compound & space group & functional & mean Pt-site bond distance (CN = 12) [Å] \\
\hline
Cr₃Pt₇ & C2/m & r2SCAN & 2.759 \\
PtAgCu₂ & P2/m & PBEsol & 2.694 \\